r2SCAN+rVV10 gives the band of the skeletal bend at Si bonded to two C, N and O (mixed with the skeletal bend at Hf bonded to N and six O; the lower in wavenumber of 2 such; one mode per cell) at the reacting site after the step SiMe2(NMe2)2 → SiMe2(NMe2)* + NMe2* on clean monoclinic HfO2(-111) surface (simulation cell of 1.3 nm²) (remark: the product may have lower forms; less sure, as it couples to atoms that were held) a share of the named motion in the band of 45 %.

r2SCAN+rVV10 predicts that initially bare α-quartz SiO2(0001), closed by siloxane bridges, after replacing 3.5 O per nm² by S (cell area 1.44 nm²) has a number of broken back bonds in the cell of 0.